Within r²SCAN, CaSn2O2(PO4)2 in Fddd is found to have an elastic constant C11 of 234 GPa, an elastic constant C12 of 99.4 GPa, an elastic constant C13 of 90.6 GPa, an elastic constant C22 of 196 GPa, an elastic constant C23 of 70.3 GPa and an elastic constant C33 of 190 GPa.

C11H17NO in C2 was studied in r2SCAN+rVV10, where its elastic constant C11 equals 17.8 GPa, its elastic constant C12 equals 4.9 GPa, its elastic constant C13 equals 7.7 GPa, its elastic constant C22 equals 16.1 GPa, its elastic constant C23 equals 7.3 GPa and its elastic constant C33 equals 16.7 GPa.

CaNbPd6 in P4/mmm was studied in r²SCAN, where its elastic constant C11 equals 224 GPa, its elastic constant C12 equals 116 GPa, its elastic constant C13 equals 108 GPa, its elastic constant C33 equals 211 GPa, its elastic constant C44 equals 77.4 GPa and its elastic constant C66 equals 92.7 GPa.

Within r²SCAN, BaSrSiO4 in P21/m is found to have an elastic constant C46 of -5.4 GPa.

Within r²SCAN, Zr2AlN in R-3m is found to have an elastic constant C11 of 283 GPa, an elastic constant C12 of 64.9 GPa, an elastic constant C13 of 94.3 GPa, an elastic constant C33 of 236 GPa, an elastic constant C44 of 87.4 GPa and an elastic constant C14 of 40.7 GPa.

Within r²SCAN, Sc5C in R-3m is found to have an elastic constant C11 of 151 GPa, an elastic constant C12 of 39.8 GPa, an elastic constant C13 of 24.8 GPa, an elastic constant C33 of 131 GPa, an elastic constant C44 of 22.8 GPa and an elastic constant C14 of -12.2 GPa.

Within r2SCAN+rVV10, Ba3BPS7 in Pnma is found to have an elastic constant C44 of 16.3 GPa, an elastic constant C55 of 14.7 GPa and an elastic constant C66 of 13.5 GPa.

CrSO4·3H2O in Cc was studied in r2SCAN+U, where its elastic constant C46 equals 2.1 GPa.

Ca2CrF8 in P-1 was studied in r2SCAN+U, where its elastic constant C24 equals 7.7 GPa, its elastic constant C25 equals 5.0 GPa, its elastic constant C26 equals -13.2 GPa, its elastic constant C34 equals -6.8 GPa, its elastic constant C35 equals -17.1 GPa and its elastic constant C36 equals 2.8 GPa.

Within r2SCAN+rVV10, alpha-hafnium nitride bromide is found to have an elastic constant C44 of 12.2 GPa, an elastic constant C55 of 15.2 GPa and an elastic constant C66 of 87.1 GPa.

CaPd4In2Al in R-3m was studied in r²SCAN, where its elastic constant C11 equals 180 GPa, its elastic constant C12 equals 93.9 GPa, its elastic constant C13 equals 57.0 GPa, its elastic constant C33 equals 56.2 GPa, its elastic constant C44 equals 28.9 GPa and its elastic constant C14 equals -6.6 GPa.

FeZn6 in Fm-3m was studied in r²SCAN, where its elastic constant C11 equals 126 GPa, its elastic constant C12 equals 79.7 GPa and its elastic constant C44 equals 64.6 GPa.